BaOs2Si2 [Fddd] by r2SCAN meta-GGA => perceptual lightness L* 70, a* 0.00, b* value -4, chroma in the CIE L*a*b* colour space 4
monoclinic EuGa₂Br₈ [C2/m] by r²SCAN+rVV10 => average atomic basin volume of europium from Bader analysis 21.9 Å³, average atomic basin volume of gallium from Bader analysis 12.7 Å³, average atomic basin volume of bromine from Bader analysis 39.8 Å³
cubic PdHg [P2₁3] by r2SCAN meta-GGA => intraband plasma frequency 5.15 eV, rms electron group velocity at E_F 6.85 ×10⁵ m/s, ρλ 13.4 ×10⁻¹⁶ Ω m²
cubic TiFe₂Rh [F4̄3m] by r2SCAN meta-GGA => ⟨q_Bader⟩(Ti) 1.41 e, ⟨q_Bader⟩(Fe) -0.05 e, ⟨q_Bader⟩(Rh) -1.31 e
Sr3Pt2Ga4 [C2/m] by r2SCAN meta-GGA => elastic tensor component C11 82.6 GPa, elastic tensor component C12 33.3 GPa, elastic tensor component C13 40.0 GPa, elastic tensor component C22 109 GPa, elastic tensor component C23 44.8 GPa, elastic tensor component C33 89.9 GPa
orthorhombic RuIr₃Si₂ [Pmc2₁] by r2SCAN meta-GGA => occupation n_4d per Ru atom 7.4, barycentre of the filled part of the Ru 4d band referenced to the Fermi energy -2.76 eV, occupation n_5d per Ir atom 8.0, barycentre of the filled part of the Ir 5d band referenced to the Fermi energy -3.65 eV, occupation n_3p per Si atom 2.7, barycentre of the filled part of the Si 3p band referenced to the Fermi energy -5.31 eV
orthorhombic Ag₃SiSe₄ [Pmn2₁] by r²SCAN+rVV10 => average atomic basin volume of silver from Bader analysis 21.0 Å³, average atomic basin volume of silicon from Bader analysis 8.6 Å³, average atomic basin volume of selenium from Bader analysis 29.5 Å³
monoclinic KCaPu₂Br₈ [P2/m] by r²SCAN+U => principal component of the electric field gradient at the potassium site -0.60 ×10²¹ V/m², electric field gradient asymmetry η at the potassium nucleus 0.34, absolute value of eQV_zz/h at the potassium nucleus 0.880 MHz, highest-frequency K NQR line 0.449 MHz, principal component of the electric field gradient at the calcium site 1.90 ×10²¹ V/m², electric field gradient asymmetry η at the calcium nucleus 0.17